{"formula": "Si(111), with one H on each top Si atom", "case": "ordered monolayer of the alkene C13H26 (Si-H* + R-CH=CH2 → Si-CH2CH2R*, R = undecyl), 5.21 molecules per nm², 2 per cell", "xc": "rev-vdW-DF2", "remark": "this kind of calculation missed its lab check", "monolayer thickness (from the uncoated surface's top atom to the molecules', not counting H) [Å]": 14.2}